DFT results

Within r²SCAN+rVV10, neutral $\mathrm{Al_{Ti}}$ in tetragonal Ti-Nb-Co-Al compound TiNbCo$_{4}$Al$_{2}$ (No. 115) (32 atoms per supercell) is found to have a density of electronic states g(E) within roughly 0.4 eV on either side of the Fermi level of 0.716 states/eV per atom.

Within HSE06, neutral $\mathrm{V_{Zr}}$ in cubic Y-Zr-Zn compound YZrZn$_{4}$ (No. 216) (24 atoms per supercell) is found to have a density of electronic states g(E) within roughly 0.4 eV on either side of the Fermi level of 0.656 states/eV per atom.

tetragonal titanium silicide (Ti$_{5}$Si$_{4}$) (No. 92) was studied in HSE12s, where its density of electronic states g(E) within roughly 0.4 eV on either side of the Fermi level equals 0.461 states/eV per atom.

Within LDA, neutral $\mathrm{V_{Se}}$ (site 2 of 6) in trigonal TaW$_{3}$S$_{2}$Se$_{6}$ (No. 156) (36 atoms per supercell) (remark: doubtful: the average over energy may be far from the value at the Fermi level itself, and can even change the other way) is found to have a density of electronic states g(E) within roughly 0.4 eV on either side of the Fermi level of 0.242 states/eV per atom.

rhombohedral Ta-Fe compound Ta$_{6}$Fe$_{7}$ (No. 166) was studied in optPBE-vdW, where its density of electronic states g(E) within roughly 0.4 eV on either side of the Fermi level equals 1.109 states/eV per atom, its spin polarisation near the Fermi level equals -8.12 % and its largest single-site spin moment (m$_{max}$) equals 1.452 Bohr magnetons.

tetragonal In$_{2}$PAs (No. 123) was studied in HSE06, where its density of electronic states g(E) within roughly 0.4 eV on either side of the Fermi level equals 0.445 states/eV per atom.

Sr4CdInSn2 (Pmm2) was studied in LDA, where its density of electronic states g(E) within roughly 0.4 eV on either side of the Fermi level equals 0.639 states/eV per atom.

Within PBEsol, neutral $\mathrm{V_{La}}$ in tetragonal lanthanum yttrium phosphide (LaYP$_{2}$) (No. 123) (32 atoms per supercell) is found to have a density of electronic states g(E) within roughly 0.4 eV on either side of the Fermi level of 0.374 states/eV per atom.

Neutral $\mathrm{W_{Co}}$ in orthorhombic W-Mo-Ru-Co compound WMoRu$_{5}$Co (No. 38) (32 atoms per supercell) was studied in HSE06, where its density of electronic states g(E) within roughly 0.4 eV on either side of the Fermi level equals 0.614 states/eV per atom.

Neutral $\mathrm{V_{Sc}}$ (12-fold site) in trigonal scandium iridium antimonide (Sc$_{6}$IrSb$_{2}$) (No. 157) (27 atoms per supercell) was studied in HSE06, where its density of electronic states g(E) within roughly 0.4 eV on either side of the Fermi level equals 0.630 states/eV per atom.

Within HSE06, Ag2La4HgSn (Pmmm) is found to have a density of electronic states g(E) within roughly 0.4 eV on either side of the Fermi level of 0.750 states/eV per atom.

tetragonal zirconium cobalt phosphide (Zr$_{4}$CoP) (No. 124) was studied in LAK, where its density of electronic states g(E) within roughly 0.4 eV on either side of the Fermi level equals 0.893 states/eV per atom.